{"compound": "ilmenite-type MgGeO3", "space_group": "R-3", "system": "(0001) surface, 13.8 Å film", "method": "GGA-PBEsol", "avg. NN distance r_NN [Å]": 1.906, "distance between the top and bottom atomic planes of the slab [Å]": 12.01, "minimum nearest-neighbour distance [Å]": 1.857}